Calculated properties

r2SCAN predicts that the (101) surface of SnMoO4 [Pnna] has a surface energy of 0.23 J/m². r2SCAN+rVV10 gives the (001) face of oxygen difluoride [Aea2] a surface energy of 0.10 J/m². r2SCAN+U gives the (310) face of SrNiCo2O6 [Cmcm] (spin-restricted) a surface energy of 1.52 J/m². r2SCAN+rVV10 gives the (100) surface of La2RuN3 [C2/c] a surface energy of 1.17 J/m².